DFT results

CCSD(T)//ωB97X-D3(BJ) run on gas-phase dissociative electron attachment e⁻ + HfBr(NMe2) → HfBr⁻ + NMe2 (remark: not checked against measurements; the spin-orbit correction may lower a closed shell slightly too much) finished: minimum energy thermochemically required for the reaction at 0 K = 3.63 eV
r²SCAN-D4//ωB97X-D3(BJ) run on gas-phase dissociative ionization e⁻ + Ga(vinyl)3 → Ga(vinyl)2⁺ + C2H3 + 2 e⁻ (remark: not checked against measurements) finished: minimum energy thermochemically required for the reaction at 0 K = 9.48 eV
CCSD(T)//ωB97X-D3(BJ) run on gas-phase dissociative ionization e⁻ + Cu(CNMe) → Cu⁺ + CNMe + 2 e⁻, CNMe: methyl isocyanide (remark: not checked against measurements) finished: minimum energy thermochemically required for the reaction at 0 K = 8.58 eV
B2GP-PLYP-D3(BJ)//ωB97X-D3(BJ) run on gas-phase dissociative electron attachment e⁻ + SiHMeCl → SiMeCl⁻ + H (remark: not checked against measurements) finished: minimum energy thermochemically required for the reaction at 0 K = 1.62 eV
PBE0-D3(BJ)//ωB97X-D3(BJ) run on gas-phase dissociative electron attachment e⁻ + GeCpCl3 → GeCpCl2 + Cl⁻ (remark: not checked against measurements) finished: minimum energy thermochemically required for the reaction at 0 K = 0.34 eV
CCSD(T)//ωB97X-D3(BJ) run on dipolar dissociation (DD) channel e⁻ + TaCl(NH2) → [NH2]⁻ + [TaCl]⁺ + e⁻ (gas phase) (remark: not checked against measurements; a ground state's spin is unsure) finished: minimum energy thermochemically required for the reaction at 0 K = 11.39 eV
r²SCAN-D4//ωB97X-D3(BJ) run on the gas-phase dissociative electron attachment e⁻ + AsH2Br → AsH2⁻ + Br (remark: not checked against measurements) finished: minimum energy thermochemically required for the reaction at 0 K = 1.46 eV
ωB97M-V//ωB97X-D3(BJ) run on gas-phase dissociative ionization e⁻ + FeCpMe(CO) → FeCp(CO) + CH3⁺ + 2 e⁻ (remark: not checked against measurements) finished: minimum energy thermochemically required for the reaction at 0 K = 11.62 eV